Simulation summary

DFT-r2SCAN gives Li2Ge (Cmcm) a calculated density of 3.14 g/cm³, an E_coh of 2.67 eV/atom and a D(EF) of 0.22 per eV per atom. r2SCAN+rVV10 gives Pd2In3 (P-3m1) a calculated density of 9.41 g/cm³, an energy above the convex hull of competing phases of -36 meV/atom, an E_coh of 3.92 eV/atom and a D(EF) of 0.26 per eV per atom. r2SCAN+rVV10 predicts that LuCI (P21/c) has a calculated density of 7.43 g/cm³, an energy above the convex hull of competing phases of 14 meV/atom, an E_coh of 5.55 eV/atom and a D(EF) of 0.10 per eV per atom. DFT-r2SCAN gives SnOsS (Pmn21) a calculated density of 10.34 g/cm³, an energy above the convex hull of competing phases of 110 meV/atom and an E_coh of 4.99 eV/atom. r2SCAN+rVV10 predicts that Zn2GeSe4 (I-42m) has a calculated density of 5.14 g/cm³, an energy above the convex hull of competing phases of 4 meV/atom and an E_coh of 3.20 eV/atom. DFT-r2SCAN predicts that Mg2AuAl3 (Cmcm) (no spin) has a calculated density of 4.71 g/cm³, an E_coh of 3.12 eV/atom and a D(EF) of 0.297 per eV per atom. r2SCAN+rVV10 gives RbNaHfO3 (Cmcm) a calculated density of 5.68 g/cm³, an energy above the convex hull of competing phases of 36 meV/atom and an E_coh of 5.65 eV/atom. DFT-r2SCAN gives Sr3Ti4P2O6 (P4/mbm) a calculated density of 4.76 g/cm³, an E_coh of 5.90 eV/atom and a D(EF) of 0.299 per eV per atom. DFT-PBEsol predicts that Li6PbSi2 (P-3m1) has a calculated density of 3.58 g/cm³ and a D(EF) of 0.31 per eV per atom. r2SCAN+rVV10 gives Ca2LuBiO6 (R-3) a calculated density of 6.74 g/cm³, an energy above the convex hull of competing phases of 37 meV/atom and an E_coh of 5.57 eV/atom. DFT-r2SCAN predicts that LiFe2Al3 (Pmmm) has a calculated density of 4.22 g/cm³, an E_coh of 3.79 eV/atom and a D(EF) of 0.246 per eV per atom. DFT-r2SCAN predicts that Li6Zr4S11 (C2/m) has a calculated density of 3.20 g/cm³ and an E_coh of 4.78 eV/atom.